Calculated properties

## SnSi5C6 in P3m1
GGA-PBE results
transverse speed of sound in a polycrystal: 6.219 km/s
elastic Debye temperature: 906.0 K

## Al3PAs2 in P3m1
revPBE+D3(BJ) results
transverse speed of sound in a polycrystal: 3.648 km/s
elastic Debye temperature: 435.3 K

## cubic LaOF in F-43m
GGA-PBE results
transverse speed of sound in a polycrystal: 2.795 km/s
elastic Debye temperature: 370.3 K

## Al2AsSb in P3m1
DFT-LDA results
transverse speed of sound in a polycrystal: 2.836 km/s
elastic Debye temperature: 319.5 K